First-principles data

LiCaN [Pnma], neutral Ca vacancy, 24-atom cell / PBEsol / total magnetic moment per cell 2 μB / maximum atom-resolved spin moment 0.353 μB
Mg3S2Se [#156], Bi incorporated on the S sublattice (site 2 of 2), 1 in 8 / PBE+D3(BJ) (remark: doubtful: the moment doesn't fit the electron count, so bands are partly filled on this k-mesh) / total magnetic moment per cell 0.777 μB / maximum atom-resolved spin moment 0.190 μB
ordered Zr0.25Ti0.75O2 [#8], Cl incorporated on the O sublattice (site 1 of 8), 1 in 24 / PBEsol (remark: doubtful) / total magnetic moment per cell 0.329 μB / maximum atom-resolved spin moment 0.064 μB
Al2SeS, I substituting for Se in a sheet, 1 in 9 / TPSS (remark: doubtful: the moment doesn't fit the electron count, so bands are partly filled on this k-mesh) / total magnetic moment per cell 0.747 μB / maximum atom-resolved spin moment 0.014 μB
indium gallium aluminum phosphide InGa3Al2P6 [#115], neutral Al antisite on the P site (site 1 of 3), 24-atom cell / PBEsol (remark: doubtful: the moment doesn't fit the electron count, so bands are partly filled on this k-mesh) / total magnetic moment per cell 0.500 μB / maximum atom-resolved spin moment 0.046 μB
LiSi2N3 [#36], neutral interstitial H atom, 36-atom cell / LDA / total magnetic moment per cell 1 μB / maximum atom-resolved spin moment 0.081 μB
magnesium zinc oxide Mg5ZnO6 [#8], neutral Mg vacancy (site 5 of 5), 36-atom cell / PBEsol / total magnetic moment per cell 2 μB / maximum atom-resolved spin moment 0.178 μB
Hf3S4Se2 [#164], As incorporated on the S sublattice (site 1 of 2), 25% As / HSE06 (remark: doubtful) / total magnetic moment per cell 0.123 μB / maximum atom-resolved spin moment 0.054 μB
Cd2HgSTe2 [P3m1], As substituting for Te (next to 1 Cd and 3 Hg), 1 in 8 / PBEsol (remark: doubtful: the moment doesn't fit the electron count, so bands are partly filled on this k-mesh) / total magnetic moment per cell 0.532 μB / maximum atom-resolved spin moment 0.063 μB
ordered Si0.5Ge0.5 [#51], Co incorporated on the Si sublattice, under -1.2% of biaxial strain in the (100) plane ({110} on the underlying cubic axes), 1 in 16 / PBE (remark: doubtful) / total magnetic moment per cell 0.487 μB / maximum atom-resolved spin moment 0.209 μB
yttrium tantalate [#4], F incorporated on the O sublattice (next to 2 Ta), 6.25% F / PBEsol / total magnetic moment per cell 0.940 μB / maximum atom-resolved spin moment 0.212 μB
ordered Na0.5Li0.5CrO2 [#2], neutral Cr vacancy, 32-atom cell / PBE / total magnetic moment per cell 2 μB / maximum atom-resolved spin moment 2.292 μB